Computed values

SrTiO$_3$-based perovskite alloy with 1 La on the Sr sublattice and 1 Al on the Ti sublattice per 4 formula units, most energetically favorable configuration examined, (110) film epitaxially constrained to the SrRuO$_3$ lattice, symmetry P1; r²SCAN+rVV10 (remark: not checked against measurements; for one orientation of the dopants; its symmetry isn't settled); avg. bond distance for Sr: 2.725 Å; shortest Sr bond length: 2.605 Å; ECoN(Sr): 11.3; max. Sr displacement from ideal site: 0.08 Å; avg. bond distance for La: 2.679 Å; shortest La bond length: 2.571 Å
RP-type layered perovskite Sr$_2$HfO$_4$, film orientation: (001), biaxial strain: 0%, SG: P42/ncm; r²SCAN+rVV10 (remark: not checked against measurements); avg. bond distance for Sr: 2.627 Å; shortest Sr bond length: 2.404 Å; ECoN(Sr): 6.6; max. Sr displacement from ideal site: 0.13 Å; avg. bond distance for Hf: 2.071 Å; shortest Hf bond length: 2.051 Å
perovskite SrTiO3 with 4 Ca for Sr in 8 formula units, one quasi-random cell, (001) film at +1% biaxial strain, space group Pm; r²SCAN+rVV10 (remark: not checked against measurements; for one orientation of the dopants); avg. bond distance for Sr: 2.686 Å; shortest Sr bond length: 2.471 Å; ECoN(Sr): 10.3; max. Sr displacement from ideal site: 0.12 Å; avg. bond distance for Ca: 2.511 Å; shortest Ca bond length: 2.373 Å
RP-type layered perovskite Sr$_3$Zr$_2$O$_7$, (001) film at -2% biaxial strain, space group Cmc21; r²SCAN+rVV10 (remark: not checked against measurements); avg. bond distance for Sr: 2.613 Å; shortest Sr bond length: 2.455 Å; ECoN(Sr): 6.7; max. Sr displacement from ideal site: 0.20 Å; avg. bond distance for Zr: 2.082 Å; shortest Zr bond length: 2.062 Å
perovskite SrTiO3 with 1 Zn for Sr in 8 formula units, stress-free, space group Amm2; r²SCAN+rVV10 (remark: not checked against measurements); avg. bond distance for Sr: 2.696 Å; shortest Sr bond length: 2.466 Å; ECoN(Sr): 10.6; max. Sr displacement from ideal site: 0.19 Å; avg. bond distance for Zn: 2.096 Å; shortest Zn bond length: 2.083 Å
perovskite phase of SrTiO$_3$, (001)-oriented film under 0% biaxial strain, space group Cc; r²SCAN+rVV10 (remark: not checked against measurements; its symmetry isn't settled); avg. bond distance for Sr: 2.743 Å; shortest Sr bond length: 2.644 Å; ECoN(Sr): 11.7; max. Sr displacement from ideal site: 0.05 Å; avg. bond distance for Ti: 1.949 Å; shortest Ti bond length: 1.915 Å
Ruddlesden-Popper Sr3Ti2O7 with 2 Zr for Ti in 2 formula units, lowest arrangement found, stress-free, space group P21/m; r²SCAN+rVV10 (remark: not checked against measurements; its symmetry isn't settled); avg. bond distance for Sr: 2.697 Å; shortest Sr bond length: 2.409 Å; ECoN(Sr): 8.7; max. Sr displacement from ideal site: 0.08 Å; avg. bond distance for Zr: 2.077 Å; shortest Zr bond length: 2.070 Å
perovskite SrTiO3 with 4 Ba for Sr in 8 formula units, one quasi-random cell, (001) film at -1% biaxial strain, space group P42mc; r²SCAN+rVV10 (remark: not checked against measurements; for one orientation of the dopants); avg. bond distance for Sr: 2.753 Å; shortest Sr bond length: 2.682 Å; ECoN(Sr): 11.7; max. Sr displacement from ideal site: 0.12 Å; avg. bond distance for Ba: 2.809 Å; shortest Ba bond length: 2.744 Å